Formula	Space group	System	Functional	Lowest optical phonon at the zone centre (negative if imaginary) [cm⁻¹]	Mean electronic relative permittivity	Long-wavelength refractive index (mean over directions)
trigonal CdAs2O6	P-31m	+3% biaxial strain in the (0001) plane	GGA-PBEsol	120.7	4.501	2.122